Computed values

Task: estimate the DFT (LDA) result for CSi3 (space group P-4m2).
Answer: density of states within about 0.2 eV of the Fermi energy 0.128 states/eV per atom

Task: estimate the DFT-r2SCAN result for trigonal platinum diantimonide (space group P-3m1).
Answer: density of states within about 0.4 eV of the Fermi energy 0.494 states/eV per atom

Task: estimate the DFT (LDA) result for monoclinic hafnium zirconium carbide Hf2ZrC3 (space group C2/m).
Answer: density of states within about 0.4 eV of the Fermi energy 0.149 states/eV per atom

Task: estimate the DFT-PBEsol result for ScAlN2 (space group C2/m) (+4.5% shear strain between [010] and [100]).
Answer: electron band mass 0.34 m_0

Task: estimate the DFT-PBE result for SnGe (space group Imm2) (+3.6% uniaxial strain along [010]).
Answer: density of states within about 0.2 eV of the Fermi energy 0.098 states/eV per atom

Q: What does RPBE give for tetragonal calcium aluminum tantalum oxide Ca2AlTaO6 (space group I4/m) (pressurized to 4 GPa)?
A: The theoretical electronic band gap is 4.20 eV.

Q: What does DFT-PBE give for tetragonal strontium titanium ruthenium oxide Sr2TiRuO6 (space group P4/mmm) (pressurized to 2 GPa) (remark: doubtful)?
A: The net spin moment is 0.07 Bohr magnetons per atom.

Task: estimate the DFT-r2SCAN result for Mg3SeTe2 (space group Imm2) (+2.25% biaxial strain in the (010) plane).
Answer: strain energy per atom 6.787 meV/atom and direction-averaged in-plane stress σip (positive for tension) 1.566 GPa